When a surface Cl atom (bonded to Ti of the adsorbate; 0.8 Å below the adsorbate-free surface's top heavy atom) beside reacted Ti(OMe)4 (turned into C4H12ClO4Ti (with Cl from the slab, on Si)) on Cl-covered Si(100)-p(2×1) with all dimers doubly occupied (one Cl per dimer Si) (surface coverage 0.85 nm⁻²) is calculated with r²SCAN ΔSCF on r²SCAN+rVV10 geometries (remark: its lab check passed, but had no case like this; other products may be lower), the Cl 2p3/2 core-level binding energy (CLBE, from the surface's pre-adsorption vacuum level, aligned to one measured peak) is 203.53 eV.